First-principles data

Within r2SCAN, an O atom (bonded to 1 In, 1 Ga and 1 Zn; 3.70 Å from the defect) at interstitial H (charge -1; as a hydroxyl; nearest metals Zn at 2.4 Å, Zn at 2.5 Å, In at 2.7 Å, In at 2.8 Å and Ga at 3.2 Å) in melt-quenched amorphous InGaZnO4 (quench rate 270 K/ps) (remark: such values missed their lab check; a learned potential made the glass; metals trap two of the electrons, and in HSE06 such forms are almost never as stable as charge +1) is found to have a ¹⁷O quadrupole coupling constant (C_Q) of 4.55 MHz and an electric field gradient asymmetry parameter of 0.25.